According to HSE06 + SOC, electrons in CaBiO3 in R3 has a Seebeck coefficient at 900 K (doping 1e+18 per cm³) of -788 μV/K, a Seebeck coefficient at 900 K (doping 1e+19 per cm³) of -589 μV/K, a Seebeck coefficient at 900 K (doping 1e+20 per cm³) of -391 μV/K and a Seebeck coefficient at 900 K (doping 1e+21 per cm³) of -193 μV/K.
According to r2SCAN+rVV10, PtP2O6F2 in P-3, trigonal has a rms displacement along one axis at 298 K (Pt) of 0.071 Å, a rms displacement along one axis at 298 K (P) of 0.077 Å, a rms displacement along one axis at 298 K (O) of 0.100 Å and a rms displacement along one axis at 298 K (F) of 0.115 Å.